DFT results

When cubic Cu2Ni (Fm-3m, No. 225) is calculated with PET-MAD-S 1.6 (machine-learned potential), the lowest optical phonon at the zone centre (negative if imaginary) is 181.2 cm⁻¹.
We ran r2SCAN on tetragonal CdS2Zn (P4/mmm, No. 123) (remark: doubtful) and found that its density of states within about 0.2 eV of the Fermi level is 0.056 states/eV per atom.